With HSE06 on r²SCAN geometries, we obtain for a Zn atom (bonded to 4 O; 3.42 Å from the defect) at an O vacancy holding one H (charge +1; as H on metal; the missing O was bonded to 2 In and 1 Zn; nearest metals In at 2.1 Å, In at 2.1 Å, Zn at 2.3 Å, Ga at 2.9 Å and Zn at 3.1 Å) in amorphous InGaZnO4 (remark: such values missed their lab check; a learned potential made the glass; the structure isn't a minimum in HSE06) a C_Q (e²qQ/h) of ⁶⁷Zn of 17.5 MHz.